Computed values

r2SCAN gives LiLaGeO₄ (space group Pbcn, No. 60) a m*_DOS (electrons) of 0.58 m_e, an effective conduction band density of states (300 K) of 1.1e+19 cm^-3, an energy separation between the two lowest conduction bands of 0.30 eV, a hole effective mass mh* of 4.5 m_e, a density of states effective mass of holes of 4.1 m_e and an effective density of states in the valence band at 300 K of 2.1e+20 cm^-3.